gaseous PdBr / PBE0-D3(BJ) / coordination bond length Pd-Br, central atom to ligand: 2.358 Å / q(Pd) of the central atom, IAO: 0.47 e / central-atom Pd charge from Bader charge analysis: 0.43 e
amorphous oxide of In and Zn in the atomic ratio 1:1, O atom (bonded to 3 In and 1 Zn; 4.00 Å from the defect) at an O vacancy (charge +2; the missing O was bonded to 3 In; nearest metals In at 1.9 Å, In at 2.1 Å, In at 2.6 Å, Zn at 2.9 Å and Zn at 3.3 Å) / LAK on r2SCAN geometries (remark: such values missed their lab check; a learned potential made the glass) / nuclear quadrupole coupling constant C_Q of ¹⁷O: -2.01 MHz
ferroelectric LiNbO3 (R3c), As on Nb's site / r2SCAN with HSE06 band edges (remark: the host's gap is unsure; the carriers probably lie mostly on the host's atoms) / ε(2−/0) − Ev: 3.67 eV / Ec − ε(2−/0): 1.36 eV
α-cristobalite SiO2(101) surface with 4.9 single silanol groups per nm², C atom (in C10H25HfN2O; bonded to 3 H and N; C-N 1.45 Å) of the adsorbed product of the step O-Hf(NEtMe)3* + tBuOH → O-Hf(NEtMe)2(OtBu)* + HNEtMe (earlier: Hf(NEtMe)4 binds at O-H and loses NEtMe as HNEtMe), 0.61 nm⁻² coverage / r2SCAN ΔSCF on r2SCAN+rVV10 geometries (remark: its lab check passed, but had no case like this; the product may have lower forms) / binding energy Eb of the carbon 1s level with respect to the vacuum level of the surface without adsorbates (calibrated to one measured line): 290.92 eV
single gas-phase pair of neutral Rb and Xe atoms, lowest-energy state found, with respect to the isolated atoms / scalar-relativistic PBE0 (remark: not checked against measurements) / interaction energy at a separation of 3.5 Å: 0.142 eV / interaction energy at a separation of 3.75 Å: 0.075 eV / interaction energy at a separation of 4 Å: 0.040 eV
TiN(100) (clean surface), reaction Mo(PhEt)2 → Mo(PhEt)* + PhEt* (Mo(PhEt)2 = bis(ethylbenzene)molybdenum) at a full inhibitor layer of aniline (bound by aniline → C6H6N* + ½ H2; 4.5 per nm²), less one molecule per cell,, A = 1.78 nm² per cell / rev-vdW-DF2//r2SCAN+rVV10 (remark: not checked against measurements; a structure isn't fully relaxed; from a constrained structure, not a true saddle) / ETS relative to the separated reactants: 4.65 eV / shift of the transition-state energy by the inhibitor, inhibited less uninhibited surface, each at its best site: 4.44 eV
OH-terminated 4H-SiC(0001) (one OH per surface Si atom), surface O atom (bonded to Si, and to Zr of the adsorbate; 0.1 Å above the adsorbate-free surface's top heavy atom) beside reacted Zr(NMe2)4 (turned into C8H26N4Zr (with H2 from the slab, on O)), 1.02 nm⁻² coverage / r2SCAN on r2SCAN+rVV10 geometries (remark: an idealized termination; other products may be lower) / Bader atomic charge q(O) in the electronic ground state: -1.48 e / atoms-in-molecules (AIM) charge on O with the core vacancy present and its charge counted: -0.87 e
the transition state of the gas-phase oxygen transfer Co(CO)3 + N2O → CoO(CO)3 + N2, doublet path, step 1 of 2 / ωB97X-D3(BJ) (remark: spin-contaminated) / imaginary frequency magnitude: 353 1/cm / d(Co–N) of the additional bond between the reactants: 2.40 Å / Mayer bond order of the extra cobalt–nitrogen bond connecting the two reactant fragments: 0.25 / net Hirshfeld charge on the first reactant moiety: 0.42 e / net spin population on the first reactant fragment: 1.76
N on O's site in amorphous In-Ga-Zn oxide (In:Ga:Zn = 2:2:1), at an O site originally bonded to In at 2.10 Å, In at 2.11 Å, In at 2.16 Å, In at 2.65 Å, Fermi level at the conduction band minimum, against ½N2 and ½O2 / HSE06 (remark: a learned potential made the glass; not checked against measurements, and a related check on crystals missed; one site in one model) / defect formation energy, q = +1: 5.63 eV / defect formation energy, q = -1: 3.42 eV
a-InGaZnO4 model prepared by cooling at 3 K/ps, O atom (bonded to 1 In, 2 Ga and 1 Zn; 3.79 Å from the defect) at an O vacancy holding one H (charge -1; as H on metal; the missing O was bonded to 2 Ga and 2 Zn; nearest metals Zn at 1.3 Å, Zn at 1.6 Å, Ga at 2.3 Å, In at 2.8 Å and Ga at 3.2 Å) / LAK on r2SCAN geometries (remark: such values missed their lab check; a learned potential made the glass; it may ionize in a larger cell; metals trap two of the electrons, and in HSE06 such forms are almost never as stable as charge +1; the sign means little, as η is near 1) / nuclear quadrupole coupling constant C_Q of ¹⁷O: -2.87 MHz
gaseous ClNO, name: nitrosyl chloride / binary-encounter-Bethe (BEB) theory on Hartree-Fock orbitals with an ωB97M-V threshold (remark: not checked against measurements) / total electron impact ionisation cross-section at 100 eV: 5.81 Å² / total electron impact ionisation cross-section at 200 eV: 4.77 Å² / total electron impact ionisation cross-section at 500 eV: 2.88 Å² / total electron impact ionisation cross-section at 1000 eV: 1.77 Å²
O vacancy with added NH near the interface of Si4O5N2 on Si(001), 0.3 Å deep in a-Si4O5N2, measured from interface 1 / HSE06 (remark: one site in one model) / total spin magnetization in charge state 0: 0.00 μB
pristine W(110), reaction HfCl4 → HfCl3* + Cl* at a full inhibitor layer of butanethiol (bound by BuSH → C4H9* + S* + ½ H2; 2.7 per nm²), 1.48 nm² periodic slab, gas held at 10 Pa / transition-state theory on rev-vdW-DF2//r2SCAN+rVV10 (remark: not checked against measurements; from a constrained structure, not a true saddle; the inhibitors move aside, over an unknown barrier; the product can fall back, so it assumes a further step that takes 1 s; the top may be a constrained point on the way into the layer; with estimated vibrations) / log10 of the net rate per site in s⁻¹ at 150 °C, for this reaction in the absence of competing ones: -6.9 / log10 of the net rate per site in s⁻¹ at 250 °C, for this reaction in the absence of competing ones: -8.2 / log10 of the net rate per site in s⁻¹ at 350 °C, for this reaction in the absence of competing ones: -9.1
atomic N adlayer on Si-terminated HfSi(210) (b < c < a), in-plane cell area 1.07 nm² / harmonic free energies on optB88-vdW//rev-vdW-DF2 (remark: not checked against measurements; rough, and ignores reactions; a lower bound, as no denser layer was counted) / equilibrium adlayer density at 200 °C in 10 Pa N2: 15.9 per nm² / equilibrium adlayer density at 300 °C in 10 Pa N2: 15.9 per nm² / equilibrium adlayer density at 400 °C in 10 Pa N2: 15.9 per nm²
N-substituted SrTiO3 perovskite (2 N replacing O, 1 O vacancy, 8-f.u. cell), zero-stress geometry in P1, lowest-energy atomic arrangement found, axes chosen so that apc ≤ bpc ≤ cpc / PBEsol (remark: not checked against measurements; functionals disagree on whether it's polar; the cell is polar, so this may be a frozen ferroelectric's response; omits the quantum motion that keeps real SrTiO3 non-polar; includes local shifts around the defects) / P_ionic from formal oxidation states: 8.6 μC/cm2
surface reaction SiH2F2_ads → SiHF2_ads + H_ads on single-crystal Ir(211) / RPBE//rev-vdW-DF2 (remark: it probably has a faster way to split; the saddle is mainly another motion than the bond's breaking; the reactant is unbound in this method, so this means little; the top lies below the separated reactants or products) / activation energy from the adsorbed reactant: -0.02 eV
unsupported (011) nanosheet comprising 8 cationic layers of m-ZrO2 (P21/c), 1 O per face in a 38 Å² surface unit cell, each replaced with 2 Cl / one-shot HSE06 on r2SCAN+rVV10 orbitals and geometries (remark: not checked against measurements; the k-mesh can miss a band edge) / mean ionization potential (IP) of the top and bottom surfaces: 9.25 eV / mean electron affinity of the two faces: 4.02 eV / theoretical bandgap (counting any surface states): 5.22 eV
C40 tantalum disilicide (P6_222) / PBEsol (remark: not checked against measurements) / ρ₀λ product along a (constant mean free path approximation): 19.1 ×10⁻¹⁶ Ω m² / ρλ along the c axis at constant λ: 19.8 ×10⁻¹⁶ Ω m² / ρλ averaged over directions at constant λ: 19.3 ×10⁻¹⁶ Ω m²
amorphous oxide of In and Zn in the atomic ratio 5:1, In atom (bonded to 6 O; 3.87 Å from the defect) at an O vacancy holding one H (charge +1; as H on metal; the missing O was bonded to 3 In and 1 Zn; nearest metals In at 2.0 Å, Zn at 2.5 Å, In at 2.6 Å, In at 2.8 Å and In at 3.0 Å) / r2SCAN (remark: not checked against measurements; a learned potential made the glass; without the cell's charged background, about 0.2 eV higher per unit of positive charge; with the core hole its sign may differ) / In 1s XPS binding energy shift (initial-state approximation) referenced to the mean of all In sites in the defect-free film: -0.02 eV / initial-state chemical shift of the In 1s XPS binding energy from the same atom's defect-free value: 0.11 eV
otherwise bare Si(001)-(2×1) strained +1.5% in plane, reaction SiH2* → SiH* + H* (decomposition of an adsorbed fragment; the group's H moves to a surface Si atom that is two bonds from its site) bridging the two atoms of one dimer (Si and Si), A = 2.44 nm² per surface cell / r2SCAN+rVV10 / R(H-Si) in the transition-state geometry, new bond: 1.70 Å / R(Si-H) in the transition-state geometry, bond broken: 2.08 Å / lower bound on ν‡ (imaginary mode, absolute value): 882 1/cm
surface reaction AlHCl_ads → AlCl_ads + H_ads on Al3Sc(111), Al/Sc termination / r2SCAN+rVV10//rev-vdW-DF2 (remark: the same calculation in rev-vdW-DF2 missed its lab check) / activation energy from the adsorbed reactant: 0.33 eV
a-InGaZnO (In:Ga:Zn = 2:1:2), Zn atom (bonded to 4 O; 3.78 Å from the defect) at an O vacancy holding two H (charge +2; as one H on metal and a hydroxyl; the missing O was bonded to 1 In, 1 Ga and 2 Zn; nearest metals Zn at 1.8 Å, Zn at 2.0 Å, Ga at 2.2 Å, In at 2.9 Å and Zn at 3.3 Å) / HSE06 on r2SCAN geometries (remark: such values missed their lab check; a learned potential made the glass) / zinc-67 quadrupolar coupling C_Q: 16.9 MHz
the reaction AlH(CH3)2* + RuF5* → AlH(CH3)2F* + RuF4* on Al-terminated RuAl(100) / harmonic transition-state theory on optB88-vdW//rev-vdW-DF2 (remark: the same calculation in rev-vdW-DF2 missed its lab check on barriers) / common logarithm of the rate constant of the forward reaction in s⁻¹ per site, at 200 °C and unit coverages: 8.1 / common logarithm of the rate constant of the forward reaction in s⁻¹ per site, at 300 °C and unit coverages: 9.1 / common logarithm of the rate constant of the forward reaction in s⁻¹ per site, at 400 °C and unit coverages: 9.7 / log10(k_rev/s⁻¹) at 300 °C, per site at unit coverages: -9.6
amorphous In-Ga oxide (In:Ga = 1:1), O atom (bonded to 3 In and 1 Ga; 3.36 Å from the defect) at interstitial H (charge +1; as a hydroxyl; nearest metals In at 2.6 Å, In at 2.7 Å, In at 2.7 Å, In at 3.0 Å and Ga at 3.0 Å) / r2SCAN (remark: not checked against measurements; a learned potential made the glass; includes a lasting rearrangement of the glass; without the cell's charged background, about 0.2 eV higher per unit of positive charge; with the core hole its sign may differ) / O 1s XPS binding energy shift (initial-state approximation) referenced to the mean of all O sites in the defect-free film: 0.67 eV / initial-state chemical shift of the O 1s XPS binding energy from the same atom's defect-free value: -0.12 eV
Al2O3(0001) (α phase, clean surface), I atom (bonded to Al of the surface) of reacted HI (split into I (on Al) and H (on O)), 0.73 nm⁻² coverage / HSE06 ΔSCF on r2SCAN+rVV10 geometries (remark: not checked against measurements; other products may be lower) / I 3d5/2 core-level shift (CLS) from the line of I bound to H in gas-phase HI: -3.22 eV
surface reaction AlHF2_ads → AlF2_ads + H_ads on IrAl(110), Al/Ir termination / RPBE//rev-vdW-DF2 (remark: a bond is so stretched that an adsorbate may be little more than its pieces) / activation energy from the adsorbed reactant: 0.19 eV
grain boundary diffusion of Ti in bcc Mo along the Σ5(310)[001] symmetric tilt boundary / RPBE (remark: the same calculation in r2SCAN missed its lab check) / relative energy of substitutional Ti, referenced to the most stable Ti state there: 0.00 eV / energy of the Ti–vacancy pair on the Mo lattice sites above the Ti ground-state configuration there: 1.64 eV / relative stability of the Ti interstitial/interstitialcy (energy above the lowest-energy Ti state there): 2.00 eV
H_i defect in amorphous In-Ga-Zn oxide, cation ratio In:Ga:Zn = 4:1:1, realization no. 2 of the 174-atom cell / r2SCAN (remark: a learned potential made the glass; not checked against measurements) / all-O-site mean energy relative to the global minimum found, q = +1: 0.69 eV / root-mean-square deviation of the site energy from its mean over all O sites, q = +1: 0.31 eV
Cu (Fm-3m), free-standing 0.76 nm thick (110) film, 6 atomic layers, with 5.5 Cl atoms/nm² adsorbed in an ordered layer on the top face, 300 K, current along [001] / r2SCAN (remark: not checked against measurements) / ballistic Landauer conductance per width: 8.23 G₀/nm / specific ballistic conductance Gb/A: 0.841 ×10¹⁵ S/m² / area-normalized ballistic conductance relative to bulk: 0.760 / bulk-normalized conductivity (CRTA, same τ as bulk): 0.575 / fraction of the adsorbate-free film's ballistic conductance along the same lattice direction: 0.800
pre-reaction complex of the gas-phase oxidative addition Ru(CO)4 + HI → RuHI(CO)4, S = 0 / ωB97M-V//ωB97X-D3(BJ) (remark: not checked against measurements) / enthalpy relative to the separated reactants at 298 K: -52.2 kJ/mol
amorphous oxide of Ga and Zn in the atomic ratio 2:1, Ga atom (bonded to 4 O; 2.96 Å from the defect) at an O vacancy holding one H (charge +1; as H on metal; the missing O was bonded to 3 Ga; nearest metals Ga at 1.9 Å, Ga at 2.4 Å, Ga at 2.6 Å, Ga at 3.0 Å and Zn at 3.3 Å) / HSE06 on r2SCAN geometries (remark: such values missed their lab check; a learned potential made the glass; includes a lasting rearrangement of the glass) / ⁷¹Ga quadrupole coupling C_Q (eQV_zz/h): 20.7 MHz
wurtzite zinc monoxide, Ti_{Zn} defect, defect charge +2, conc. 1E20 cm-3, w/o free-carrier scattering, directional avg. / r2SCAN + T-matrix and Boltzmann transport (remark: this method missed its lab check on dopants that give free carriers; the defect's scattering is probably a little low) / phonon thermal conductivity at room temperature with mean free paths limited to 20 nm by boundary scattering: 9.33 W/m-K / phonon thermal conductivity at room temperature with mean free paths limited to 100 nm by boundary scattering: 17.3 W/m-K / phonon thermal conductivity at room temperature with mean free paths limited to 1000 nm by boundary scattering: 27.5 W/m-K